Co4 Sc3 Ta1 [P4/mmm], +1% biaxial strain in the (001) plane by LDA => electronic DOS in a window of about ±0.2 eV centered on the Fermi energy 0.948 states/eV per atom
rhombohedral AgSbTe₂ by AM05 => electronic DOS in a window of about ±0.2 eV centered on the Fermi energy 0.257 states/eV per atom, average electron speed at the Fermi level 7.062 10⁵ m/s, G_VRH 23.60 GPa, polycrystalline Young's modulus (Hill) 62.98 GPa, relative energy E_rel (reference: Cmmm structure) -89.09 meV per atom, Poisson's ratio νH in the Hill approximation 0.334